Calculated properties

Crystal & Symmetry & System & Method & Remark & Slope of the migration barrier with tensile biaxial strain in the (001) plane [meV/%] & Slope of the migration barrier with tensile strain under uniaxial stress along [100] [meV/%] \\
\hline
monoclinic hafnium oxide & P2$_1$/c & interstitial Ag diffusion, path: the lowest for long-range travel within one plane, charge +2 & DFT-HSE06 & a rival form or path lies close; the supercell may bias an open shell's anisotropy; not checked against measurements & -172 & -17 \\